Task: estimate the transition-state theory on r²SCAN+rVV10 result for one HCl molecule in a-SiO2 with a low mass density (remark: not checked against measurements; the glass is a bond-switching model; uncertain by an order of magnitude or more; a real film may be far more permeable; in some cells the top is approximate, as no saddle converged).
Answer: median log10 gas permeability over 5 cells (mol·m⁻¹·s⁻¹·Pa⁻¹, dilute limit, 200 °C) -14.7, median log10 gas permeability over 5 cells (mol·m⁻¹·s⁻¹·Pa⁻¹, dilute limit, 400 °C) -14.8 and median log10 gas permeability over 5 cells (mol·m⁻¹·s⁻¹·Pa⁻¹, dilute limit, 900 °C) -14.7